First-principles data

When CdSnGe2O6 in R3 (on the lattice of MgSnGe2O6) is calculated with r²SCAN+rVV10 (remark: doubtful: two programs disagree under rVV10), the Cd-site bond length averaged over the 3 nearest neighbours is 2.134 Å.